Computed values

We ran r2SCAN on a neutral cadmium monovacancy (V_{Cd}) in orthorhombic CdP2 (phosphorus-rich, 24 atoms/cell) and found that its energy of formation is 2.37 eV.